According to DFT-PBEsol, the (001) surface of ZnWO4 (space group P2/c) (7.4 Å film) has an IP of 7.6 eV.